Computed values

## Ru monomer on a monolayer of Nb strained pseudomorphically to W(110)
transition-state theory on PBEsol with r2SCAN+rVV10's prefactor results
remark: not checked against measurements; the added element's arrangement is assumed
rate per path of hopping in the easiest direction (25 °C): 33 s⁻¹
rate per path of hopping in the easiest direction (100 °C): 4800 s⁻¹
rate per path of hopping in the easiest direction (250 °C): 1.4e+06 s⁻¹
rate per path of hopping in the easiest direction (400 °C): 3.2e+07 s⁻¹

## pair of neutral Y and Tl atoms in vacuum, lowest electronic state found, spin-unrestricted
scalar-relativistic ωB97M-V results
remark: unlike r2SCAN's
net number of unpaired spins (0.7 Å apart): 0.00
net number of unpaired spins (1.2 Å apart): 0.00
net number of unpaired spins (1.3 Å apart): 0.00
net number of unpaired spins (1.4 Å apart): 0.00

## zinc blende Si₀.₅Ge₀.₅, substitutional Pt on the Si site, an ordered alloy, net spin 1 μB at charge -1 and 0 μB at charge -2
r2SCAN + one-dimensional multiphonon theory with HSE06 coupling results
remark: the same atoms are lower as another defect; the spin is unsure; one charge would lose its carrier to a band; the carrier changes its orbital on the way; from an extrapolated curve; such values missed their lab check badly, and real capture can be far faster
direct multiphonon capture cross-section at 300 K (electron capture at charge -1): 6.9e-18 cm²

## Si₄₄N₆₂H₂₆ model of a-SiN:H with 20% hydrogen content, reaction Si-H + H2O → Si-OH + H2 of one molecule with one Si-H bond, at one 1.48 Å bond picked for a low transition state, with the attacked Si bonded to 1 H and 3 N, and the leaving H to 1 Si
r2SCAN on r2SCAN+rVV10 geometries results
remark: not checked against measurements; the glass is a bond-switching model
energy of the molecule beside the bond before it reacts (relative to the free gas and the empty glass): -0.61 eV

## amorphous SiO2 with 4.1 OH per nm², etch step (*O)SiF3 + HCl(g) → *OH + SiClF3(g) (HCl breaking the last Si-O back bond; once the site has reacted with 2 HF), at a site where one Si atom starts bonded to F at 1.56, F at 1.57, F at 1.57, O at 1.60 Å, 1.45 nm² cell
RPBE//r2SCAN+rVV10 results
remark: not checked against measurements; a better way to the gas may need less; one patch of a glass that a learned potential made; one site of one small amorphous model; the surface is metastable, as it has a lower form
desorption energy of the gaseous product: -0.06 eV

## the gas-phase reaction MgCl(NEtMe) → MgCl + NEtMe
ωB97M(2)//PBE0-D3(BJ) results
remark: not checked against measurements
bond dissociation enthalpy at 298 K: 280.1 kJ/mol

## anatase (titanium dioxide), substitutional N on the O site, charge 0, spin 1/2, about C2v symmetry, nucleus: Ti with 5 O at 1.92 to 2.00 Å and 1 N at 2.07 Å, 2.07 Å from the atom with the most spin
HSE06 results
remark: this charge is never the stable one
isotropic ⁴⁷Ti hyperfine coupling a: 3.39 MHz
axial ⁴⁷Ti hyperfine coupling b (A∥ = a + 2b): -0.49 MHz
quadrupole coupling eQVzz/h of ⁴⁷Ti: -5.93 MHz
field-gradient asymmetry η: 0.62
net spin on the atom (in its Voronoi cell): 0.006 electrons
net s spin on the atom (in its PAW sphere): -0.001 electrons

## the reaction Ru(acac)2(CO)2* + O* → Ru(acac)2(CO)* + CO2* on Ru(10-15), acac: acetylacetonate
RPBE//rev-vdW-DF2 results
remark: only an estimate, as no saddle converged
activation barrier from the separately adsorbed reactants: 1.65 eV

## solid C6H16F4N2Si (SMILES C[N+]1(C)CC[N+](C)(C)[Si-2]1(F)(F)(F)F), molecular crystal, space group P21, 2 formula units per primitive cell
rev-vdW-DF2 results
remark: this method missed its lab check on differences between like compounds; probably too high, as the crystal has no thermal expansion or disorder
sublimation entropy at 298 K and 1 bar: 200 J/(mol K)

## electron-impact polar dissociation of InF gas to F⁻ + In⁺
r2SCAN-D4//ωB97X-D3(BJ) results
remark: not checked against measurements
thermochemical threshold energy at 0 K: 8.01 eV

## second transition state in the aqueous cleavage of the B-N bond of B(NH2)(OH)-NHB(NH2)2 (a cluster model of boron nitride) by acid hydrolysis with H3O⁺, 3 further explicit waters, etchant at 1 mol/L, associative path; at this point: 2 H transfers
ωB97M-V/SMD//B3LYP-D4 results
B-N Wiberg bond order (bond to the leaving group): 0.88
intrinsic atomic orbital charge on the central B: 0.82 e
intrinsic atomic orbital charge on the leaving N: -0.86 e

## amorphous InGaZnO4 of low density (5.24 g/cm³), O atom (bonded to 1 Ga and 3 Zn at 1.95 to 2.12 Å), defect-free, quenched sample 8
r2SCAN results
remark: such values missed their lab check; a learned potential made the glass
quadrupole coupling C_Q of ¹⁷O: -2.64 MHz
field-gradient asymmetry η: 0.81

## the aqueous cleavage of the Sn-O bond of Sn(OH)2F-OSn(OH)3 (a cluster model of SnO2) by F⁻, 3 further explicit waters, etchant at 1 mol/L, a path on which the metal first binds the new group
r2SCAN-D4/SMD//B3LYP-D4 results
remark: this method missed its lab check; the change with temperature is unreliable; the metal has fewer neighbors than in many solids, so may react far more easily than its film; the metal may hold too few waters; ωB97M-V's barriers on metals are below measured ones; forms with a further bridge, which can be much lower, were left out
log10 of the Eyring rate per bond in s⁻¹ (80 °C, 1 mol/L of etchant): 4.6

## bare Mo(110), surface Mo atom (bonded to 10 Mo, and to N of the adsorbate; 0.1 Å above the adsorbate-free surface's top heavy atom) beside intact adsorbed BuNH2, coverage 0.89 per nm²
r2SCAN ΔSCF on r2SCAN+rVV10 geometries results
remark: its lab check passed, but had no case like this
core-level Mo 3d5/2 binding energy (from the Fermi level, calibrated to one measured line): 227.84 eV
core-level Mo 3d5/2 binding-energy shift (relative to the substrate's own line): -0.05 eV
initial-state part of the Mo 3d5/2 shift (relative to the substrate's own line): 0.10 eV
final-state (screening) part of the Mo 3d5/2 shift (relative to the substrate's own line): -0.15 eV

## water-induced Si–H scission in the Si model cluster SiH(SiH₃)₂-H under aqueous conditions, no further explicit waters, etchant at 1 mol/L, direct path with no adduct
DLPNO-CCSD(T)/CBS//B3LYP-D4 plus ωB97M-V/SMD solvation results
remark: this method missed its lab check
Gibbs energy of the reactant complex relative to the separated reactants (25 °C): 11.1 kJ/mol
Gibbs energy of the transition state relative to the separated reactants (Si-O forms, Si-H breaks and H transfer, 25 °C): 192.8 kJ/mol
Gibbs energy of the product complex relative to the separated reactants (25 °C): -27.2 kJ/mol

## the gas-phase reaction SiH3Br → SiH3 + Br
PBE0-D3(BJ) results
remark: not checked against measurements
reaction enthalpy at 298 K: 376.2 kJ/mol
reaction entropy at 298 K and 1 bar: 129 J/(mol K)

## amorphous In-Zn oxide (In:Zn = 1:1), O atom (neighbours Zn at 1.93 Å (which has 5 O), Zn at 1.98 Å (4 O), Zn at 2.01 Å (4 O), In at 2.25 Å (6 O)), defect-free, quenched sample 3, 1 eV broadening, energy scale calibrated to ZnO's measured peak
r2SCAN with half a core hole results
remark: such values missed their lab check; a learned potential made the glass
onset of the O K-edge absorption (where the cross-section reaches 0.25 Mb): 531.79 eV
centroid of the O K-edge absorption (over 528 to 548 eV): 538.73 eV
peak energy of the O K-edge absorption (1st of 3 peaks): 534.0 eV
peak energy of the O K-edge absorption (2nd of 3 peaks): 537.6 eV
peak energy of the O K-edge absorption (3rd of 3 peaks): 547.0 eV

## WC (tungsten carbide) [P-6m2, hexagonal], Mn diffusion by exchange with a vacancy, on W's site, paired with a vacancy of W, rich limits set by the pure elements or spontaneous vacancies, ignoring other compounds
PBEsol on r2SCAN geometries results
remark: the same calculation in r2SCAN missed its lab check; diffusion in real samples may be far faster
activation energy of diffusion with equilibrium vacancies (W-rich): 10.61 eV
activation energy of diffusion with equilibrium vacancies (C-rich): 10.12 eV

## the Σ7 (321)[-111] symmetric tilt grain boundary in rock-salt MgO
r2SCAN results
remark: not checked against measurements
work of separation: 2.17 J/m²

## GaN (wurtzite), Li content 2.08% and Ti content 4.17% of cation sites, stress-free, one quasi-random Ga45Ti2LiN48 cell
HSE06 results
remark: not checked against measurements
lattice constant a: 3.191 Å
lattice constant c: 5.175 Å

## cubic SrTiO3 [Pm-3m], interstitial Cl
r2SCAN results
remark: the guest may have taken a host atom's site
distance from the Cl atom to its nearest neighbour, Ti (charge +1): 2.29 Å
distance from the Cl atom to its nearest neighbour, Ti (charge -1): 2.32 Å

## bare Cu(111) surface, reaction SiMe2(C2H4CF3)(NMe2) → C7H15F3NSi* + H* (by C-H scission; SiMe2(C2H4CF3)(NMe2) = (dimethylamino)dimethyl(3,3,3-trifluoropropyl)silane), 0.88 nm² cell
RPBE//r2SCAN+rVV10 results
remark: not checked against measurements
reaction energy (from the separated reactants to the adsorbed products): 1.52 eV

## bixbyite indium oxide, Ru interstitial
DD-RSH-CAM results
remark: a lower state may be missing; this method missed its lab check on levels
emission width at 300 K (electron capture at charge +4): 0.62 eV

## Co (cobalt) [Fm-3m, cubic], free-standing [100] nanowire (d = 0.59 nm), 9 atoms per repeat
r2SCAN on rescaled PBEsol geometries results
remark: another spin state competes
largest atomic magnetic moment: 2.14 μB
lowest atomic magnetic moment (negative if opposed to the largest): 1.87 μB
net sum of the atomic magnetic moments (per 9-atom cell): 18.03 μB

## SiH₂Br* dissociation into SiHBr* and H* on the Si-terminated C49-TiSi₂(021) surface (a < c < b)
harmonic transition-state theory on r2SCAN+rVV10//rev-vdW-DF2 results
remark: the same calculation in rev-vdW-DF2 missed its lab check on barriers; the barrier may be too low, as DFT didn't follow the whole path
log10 of the forward rate constant in s⁻¹ (200 °C): 7.3
log10 of the forward rate constant in s⁻¹ (300 °C): 8.4
log10 of the forward rate constant in s⁻¹ (400 °C): 9.1
log10 of the backward rate constant in s⁻¹ (300 °C, per site at unit coverages): 5.4

## the gas-phase ion-pair formation e⁻ + PtH → Pt⁺ + H⁻ + e⁻
B2GP-PLYP-D3(BJ)//ωB97X-D3(BJ) results
remark: not checked against measurements
thermochemical threshold energy at 0 K: 11.79 eV

## Er-doped zinc-blende GaN (16.7% of cations replaced), stress-free, one quasi-random Ga40Er8N48 cell
HSE06 on r2SCAN+rVV10 geometries results
remark: this method missed its lab check; 4f levels left out
calculated band gap (counting any defect levels): 3.12 eV

## amorphous Ga2O3, Ga atom (bonded to 5 O at 1.92 to 1.99 Å), defect-free, quenched sample 3
HSE06 on r2SCAN geometries results
remark: such values missed their lab check; a learned potential made the glass
quadrupole coupling C_Q of ⁷¹Ga: 21.3 MHz

## HfO₂ (polar orthorhombic Pca2₁) doped with Ba on 3.12% of the cation sublattice and charge-balanced by vacancies on 1.56% of O sites, (001) film at +2% biaxial strain, one quasi-random Hf31BaO63 cell, single domain, axis 1 the long one and 3 along the polarization as counted from fluorite
r2SCAN+rVV10 results
remark: not checked against measurements
piezoelectric constant e33: -2.09 C/m²
piezoelectric constant e31: -3.14 C/m²
piezoelectric constant e32: -2.05 C/m²
piezoelectric constant e15: -0.63 C/m²
piezoelectric constant e24: 0.32 C/m²

## 2H-molybdenum diselenide, substitutional B on the Mo site
r2SCAN+rVV10 with HSE06 band edges results
remark: a charge may not be stable; a lower state may be missing; this method missed its lab check
transition level above valence band (-1/-2): 1.10 eV
transition level below conduction band (-1/-2): 0.29 eV

## amorphous In-Ga-Zn oxide (In:Ga:Zn = 1:3:2), Zn atom (bonded to 5 O at 2.00 to 2.12 Å), defect-free, quenched sample 4
r2SCAN results
remark: such values missed their lab check; a learned potential made the glass
quadrupole coupling C_Q of ⁶⁷Zn: -15.3 MHz
field-gradient asymmetry η: 0.26

## pair of neutral B and Sn atoms in vacuum, lowest electronic state found, relative to the separate atoms
scalar-relativistic ωB97M-V results
remark: not checked against measurements
interaction energy (0.4 Å apart): 993.8 eV
interaction energy (0.45 Å apart): 737.2 eV
interaction energy (0.5 Å apart): 556.9 eV
interaction energy (0.6 Å apart): 320.7 eV
interaction energy (0.7 Å apart): 188.3 eV
interaction energy (0.8 Å apart): 114.5 eV